Simulation summary

Crystal; Symmetry; Case; Method; Result
Rh3Si; #140; (101) facet, 8.6 Å thick film; PBEsol; density of states within about 0.2 eV of the Fermi level 0.940 states/eV per atom
TaTi2SiC4; #156; -; r2SCAN; density of states within about 0.2 eV of the Fermi level 0.268 states/eV per atom
Sc4TiIn5; P4/mmm; (110) surface, 4.4 Å film; HISS; "density of states within about 0.2 eV of the Fermi level 0.245 states/eV per atom; spin polarisation near the Fermi level 26.26 %; largest spin moment on one atom 1.476 μB"
Nb2W6Mo3; C2/m; (100) surface, 14.2 Å film; r2SCAN; density of states within about 0.2 eV of the Fermi level 0.582 states/eV per atom